{"formula": "wurtzite-derived Mg2SbN3", "xc": "DFT-r2SCAN", "hot-electron polar optical phonon emission time [fs]": 9.9, "power loss per hot electron to polar optical phonons [eV/ps]": 8.240, "hot-electron mass [m₀]": 0.262, "inverse effective dielectric constant (1/ε_∞ − 1/ε_0) for carrier cooling": 0.0879}